Simulation summary

Within HSE06 hybrid DFT, interstitial H near the interface of amorphous Al2O3 on bixbyite In2O3(001) (2.1 Å into the amorphous Al2O3 from interface 1, bonded to 1 O at charge +1, bonded to 1 Al at charge -1) (remark: one site in one model; shallow levels aren't counted) is found to have a stable charge across the gap of bixbyite In2O3 of 1 e.